First-principles data

At the PET-OMat-S (machine-learned potential) level, SiC (space group C2/m, no. 12) (-1.2% uniaxial strain along [100]) shows a strain energy of 1.860 meV per atom and a σ (uniaxial, tension positive) of -4.498 GPa.
According to DFT (PBEsol), Al2InGa2As5 (space group Cm) (-2.4% biaxial strain in the (010) plane) has a strain energy of 12.19 meV per atom and an average in-plane normal stress (+ tensile, − compressive) of -3.476 GPa.
According to hybrid DFT (HSE06), Al₂Y (space group P6/mmm, no. 191) (-2% biaxial strain in the (0001) plane) (remark: doubtful) has a strain energy of 10.58 meV per atom.
According to AM05, cubic MgO₂ (-3% uniaxial strain along [001]) has a strain energy of 6.436 meV per atom and a σ (uniaxial, tension positive) of -7.034 GPa.